a free-standing (-111) film of 6 cation layers cut from monoclinic (P21/c) Hf0.5Zr0.5O2 (Hf and Zr in alternate planes, with 2 H2O taken up on each face, doped with 2 La for Hf and 1 O vacancy per 44 Å² cell, dopants in the second cation layer at the face with the higher vacuum level before doping) was studied in r²SCAN+rVV10 (remark: not checked against measurements), where its mean effective coordination number of La equals 7.0, its mean bond length of La equals 2.401 Å, its mean Bader charge of La equals 2.12 e, its shortest distance from La to La equals 3.66 Å, its shortest distance from La to O vacancy equals 3.48 Å and its mean change in the bond vectors far from the dopants equals 0.05 Å.